First-principles data

GGA-PBEsol gives Ta₅RhPt₄ (space group #123) a DOS within ~0.4 eV of E_F of 0.631 states/eV per atom.
mBEEF gives Hf₅NbB₄ (space group #83) a DOS within ~0.4 eV of E_F of 0.691 states/eV per atom and a ΔE_mix vs. P4/mbm Nb₃B₂ and P4/mbm Hf₃B₂ of -11.69 meV/atom.
r²SCAN gives La substituting for Ba in BaPtBi (space group P-6m2) (1 in 8) a DOS within ~0.4 eV of E_F of 0.569 states/eV per atom.
HSE predicts that Mn substituting for V in HfVGa (space group I4/mmm) (1 in 10) has a DOS within ~0.4 eV of E_F of 0.567 states/eV per atom.
HSE gives a neutral Ru vacancy in RuIr3 (space group C2/m) (32-atom cell) a DOS within ~0.4 eV of E_F of 0.706 states/eV per atom.
MS0 gives gamma-SrRh₂As₂ a DOS within ~0.4 eV of E_F of 0.583 states/eV per atom.
r²SCAN gives lithium at the copper position in Rh₃CuAl₄ (space group #47) (substituted fraction x = 1/4) a DOS within ~0.4 eV of E_F of 0.337 states/eV per atom.
LDA gives rhodium at the cobalt position (8-fold site) in Co₃Ga₂Ge₂ (space group #71) (16.7% Rh-doped) a DOS within ~0.4 eV of E_F of 0.583 states/eV per atom, a net spin magnetization integrated over the cell of 0.005 μ_B and a maximum site-projected spin moment of 0.005 μ_B.
r²SCAN predicts that Y₂OsNiSi₃Ge (space group #6) has a DOS within ~0.4 eV of E_F of 0.433 states/eV per atom and a ΔE_mix vs. Amm2 Y₂OsNiGe₄ and Amm2 Y₂OsNiSi₄ of -31.71 meV/atom.
mBEEF predicts that manganese at the iridium position (site 1 of 2) in Ti₆Ir₇Al₁₆ (space group #225) (substituted fraction x = 1/7) has a DOS within ~0.4 eV of E_F of 0.508 states/eV per atom, a spin polarization near E_F of -16.44 %, a net spin magnetization integrated over the cell of 3.555 μ_B and a maximum site-projected spin moment of 2.631 μ_B.
HSE06+D3(BJ) predicts that TaNb₂WS₈ (space group #25) has a DOS within ~0.4 eV of E_F of 0.386 states/eV per atom.
HSE gives a neutral platinum-on-magnesium antisite (site 1 of 2) in Mg₃Pt₁₂Ge (space group #123) (calculated in a cell of 32 atoms) a DOS within ~0.4 eV of E_F of 0.598 states/eV per atom.
LDA gives ZrTe₂ (space group #186) a DOS within ~0.4 eV of E_F of 0.356 states/eV per atom.
HSE gives Mg₆Y₆PdPtAg₂Al₂ (space group #174) a DOS within ~0.4 eV of E_F of 0.505 states/eV per atom.
HSE gives tin at the vanadium position in CV₂ (space group #164) (8.33% Sn-doped) (remark: doubtful: the average over energy may be far from the value at the Fermi level itself, and can even change the other way) a DOS within ~0.4 eV of E_F of 0.339 states/eV per atom.
r²SCAN gives silver at the platinum position (10-fold site) in Pt₈Al₂Si (space group #2) (substituted fraction x = 1/24) a DOS within ~0.4 eV of E_F of 0.388 states/eV per atom.
HISS predicts that Zr₃SeTe₅ (space group #156) has a DOS within ~0.4 eV of E_F of 0.119 states/eV per atom.
r²SCAN predicts that Mo₈Ru (space group #139) has a DOS within ~0.4 eV of E_F of 0.798 states/eV per atom.
r²SCAN+rVV10 predicts that a neutral Sn vacancy in Sc3RhIn3Sn2 (space group P31m) (27-atom cell) has a DOS within ~0.4 eV of E_F of 0.450 states/eV per atom.
HSE12s gives a neutral hafnium-on-zirconium antisite in HfZrNb₂N₄ (space group #187) (calculated in a cell of 32 atoms) a DOS within ~0.4 eV of E_F of 0.312 states/eV per atom.
r²SCAN gives a neutral beryllium vacancy (12-fold site) in Be₁₂W (space group #139) (calculated in a cell of 52 atoms) a DOS within ~0.4 eV of E_F of 0.150 states/eV per atom.
GGA-PBEsol gives a neutral gallium vacancy in Sr₂AgGa (space group #123) (calculated in a cell of 32 atoms) a DOS within ~0.4 eV of E_F of 0.687 states/eV per atom.
LDA+SOC predicts that lutetium at the uranium position in UFeC₂ (space group #129) (substituted fraction x = 1/8) has a DOS within ~0.4 eV of E_F of 1.188 states/eV per atom.
optB88-vdW gives tin at the arsenic position in Nb₃AsTe₃ (space group #176) (substituted fraction x = 1/6) a DOS within ~0.4 eV of E_F of 0.460 states/eV per atom.